PBEsol ΔSCF on r2SCAN+rVV10 geometries gives a surface Mo atom (bonded to 2 O and 10 Mo, and to O of the adsorbate; 1.1 Å below the adsorbate-free surface's top heavy atom) beside intact adsorbed BuOH on p(2×1)-O/Mo(110) (0.5 ML, threefold hollow) (adsorption density 0.89 nm⁻²) (remark: its lab check passed, but had no case like this) a Mo 3d5/2 binding energy (referenced to the Fermi level, calibrated to one measured line) of 228.30 eV and a ΔBE(Mo 3d5/2) vs. the substrate peak of 0.41 eV.